## MgZrIrMn [F-43m]
r2SCAN results
ρ_calc: 8.821 g/cm^3
mean nearest-neighbour distance: 2.809 Å
a-axis lattice constant: 6.488 Å
mean bond length between the Mn site and its 8 nearest neighbours: 2.809 Å